{"compound": "GaS", "space_group": "R-3m", "system": "(0001) surface", "method": "r2SCAN+rVV10", "IP [eV]": 6.13, "experimental value": "GaS (P63/mmc): ionisation energy = 6.5 eV"}